Computed values

InMe3 adsorbed on bare α-quartz SiO2(0001), closed by siloxane bridges, intact molecule, surface coverage 0.70 nm^-2 by RPBE-D3//r2SCAN+rVV10 (remark: not checked against measurements) -> adsorption energy, negative when adsorption is favourable -0.49 eV